First-principles data

r2SCAN+rVV10 gives the reaction O-H* + (O)2Al(OiPr)* → (O)3Al* + iPrOH (later ligand exchange; following O-H* + AlMe2(OiPr) → O-AlMe(OiPr)* + CH4 and then O-H* + O-AlMe(OiPr)* → (O)2Al(OiPr)* + CH4; the grafted Al is bonded to two O, one OH and one Si of the surface) on OH-covered a-SiO2 with 4.1 OH nm⁻² (periodic surface cell, 1.45 nm²) (remark: one patch of a glass that a learned potential made) a d(H–O) at the TS (bond formed) of 1.08 Å, a transition-state interatomic distance of the O–H bond broken in the reaction of 1.44 Å, a transition-state interatomic distance of the Al–O bond broken in the reaction of 1.81 Å and a lower bound on the imaginary frequency of the transition state of 617 cm⁻¹.

r2SCAN+rVV10 predicts that the reaction OH* + BuSH → SBu* + H2O (BuSH = butanethiol) on amorphous TiO2 film surface with an areal OH density of 4.1/nm² (simulation cell cross-section 1.46 nm²) (remark: one patch of a glass that a learned potential made) has a dTS(H–O) of the bond formed in the reaction of 1.16 Å, a dTS(Ti–S) of the bond formed in the reaction of 2.51 Å, a S–H separation at the saddle point for the bond that breaks of 1.69 Å, a Ti–O separation at the saddle point for the bond that breaks of 1.98 Å, a lower bound on the imaginary frequency of the transition state of 214 cm⁻¹ and a zero-point correction to the TS energy referenced to the separated reactants of 0.02 eV.